DFT results

With r2SCAN+rVV10, we obtain for a Si atom (bonded to O and 3 Ir of the surface) of reacted SiH3 (split into Si (on Ir and O), OH (with O from the slab, with no bond to the surface) and 2 × H (on Ir)) on p(2×2)-O/Ir(111) (0.25 ML, fcc hollow) (adsorbed at an areal density of 0.98/nm²) (remark: other products may be lower) a Si–O bond length to the surface of 1.61 angstrom, a length of the shortest bond from silicon to surface iridium of 2.27 angstrom, a largest Si(adsorbate)–Ir(surface) bond distance of 2.34 angstrom and a vertical offset Δz from the highest non-H atom of the pre-adsorption surface of 0.5 angstrom.
With r2SCAN+rVV10, we obtain for a surface Si atom (bonded to O and 2 Si, and to F of the adsorbate; 1.5 Å below the adsorbate-free surface's top heavy atom) beside reacted hexafluorobutadiene (split into C4F5 (on Si) and F (on Si)) on OH- and H-passivated Si(100)-2×1 (one of each per dimer, OH lining one side of the row and H the other) (adsorbed at an areal density of 0.85/nm²) (remark: other products may be lower) a d_Si-O of 1.64 angstrom, a d_min(Si–Si) of 2.33 angstrom, a longest Si–Si bond length of 2.35 angstrom and a Si–F(ads) bond length of 1.61 angstrom.
Calculations on a surface Si atom (bonded to O, Si and 2 Ge; 1.6 Å below the surface's top heavy atom; one of 2 alike) of Si0.5Ge0.5(100) passivated with OH on the Si end and H on the Ge end of every dimer, switching sides from one dimer to the next in the row with r2SCAN+rVV10 (remark: one random arrangement of the alloy) yield a d_Si-O of 1.66 angstrom, a bond length d(Si-Si) of 2.35 angstrom, a shortest Si-Ge bond distance of 2.39 angstrom and a length of the longest silicon–germanium bond of 2.46 angstrom.
Calculations on a surface Si atom (bonded to 3 O, and to O of the adsorbate; 2.3 Å below the adsorbate-free surface's top heavy atom) beside reacted N2O (turned into CH3N2O (with CH3 from the slab, on Si)) on (101) surface of α-cristobalite SiO2 with Si-CH3 groups at a coverage of 4.9 nm⁻² (adsorbed at an areal density of 0.61/nm²) with r2SCAN+rVV10 (remark: other products may be lower) yield a d_Si-O of 1.61 angstrom and a Si–O(ads) bond length of 1.66 angstrom.
With r2SCAN+rVV10, we obtain for a Si atom (bonded to O and 3 C) of intact adsorbed SiMe3(OMe) on bare Rh(111) (coverage 1.01 per nm²) a d_Si-O of 1.70 angstrom, a shortest Si-C bond distance of 1.85 angstrom, a length of the longest silicon–carbon bond of 1.87 angstrom and a vertical offset Δz from the highest non-H atom of the pre-adsorption surface of 3.5 angstrom.
With r2SCAN+rVV10, we obtain for a Si atom (bonded to O and 3 C) of intact adsorbed SiMe3(OMe) on amorphous Al2O3 with 7.2 OH groups/nm² (adsorbed at an areal density of 0.90/nm²) (remark: one small patch, and a learned potential made the glass; the surface is metastable, as it has a lower form) a d_Si-O of 1.73 angstrom, a shortest Si-C bond distance of 1.85 angstrom, a length of the longest silicon–carbon bond of 1.87 angstrom and a vertical offset Δz from the highest non-H atom of the pre-adsorption surface of 1.4 angstrom.
With r2SCAN+rVV10, we obtain for a Si atom (bonded to O and 3 C) of intact adsorbed SiMe3(OMe) on hydroxyl-covered monoclinic HfO2(-111) with OH densities of 2.3 nm⁻² (terminal) and 2.3 nm⁻² (bridging) (adsorbed at an areal density of 0.76/nm²) (remark: at best metastable, as a reacted form is lower) a d_Si-O of 1.72 angstrom, a shortest Si-C bond distance of 1.85 angstrom, a length of the longest silicon–carbon bond of 1.87 angstrom and a vertical offset Δz from the highest non-H atom of the pre-adsorption surface of 1.8 angstrom.
With r2SCAN+rVV10, we obtain for a Si atom (bonded to 4 O) of gaseous tetramethoxysilane (Si(OMe)4) (isolated molecule) a d_Si-O of 1.62 angstrom.
With r2SCAN meta-GGA, we obtain for V_Ge-Si_Ge in rutile germanium dioxide (P4_2/mnm, #136) (-4 charge state, slightly distorted from Cs to C1 symmetry) a shortest Si–O bond length at the defect of 1.655 angstrom and a total spin moment m_spin of 0 μB.